crystal, system, theory, remark, initial-state Zn 1s core-level shift (CLS) from the mean Zn binding energy in the defect-free film [eV], defect-induced initial-state shift in the Zn 1s binding energy of the same atom [eV]
amorphous Ga-Zn oxide (Ga:Zn = 1:5), "Zn atom (bonded to 4 O; 2.96 Å from the defect) at an O vacancy holding one H (charge -1; as H on metal; the missing O was bonded to 4 Zn; nearest metals Zn at 1.6 Å, Zn at 1.7 Å, Zn at 1.7 Å, Zn at 2.2 Å and Zn at 3.5 Å)", r2SCAN meta-GGA, "not checked against measurements; a learned potential made the glass; metals trap two of the electrons, and in HSE06 such forms are almost never as stable as charge +1; without the cell's charged background, about 0.2 eV higher per unit of positive charge; with the core hole its sign may differ", -0.09, 0.00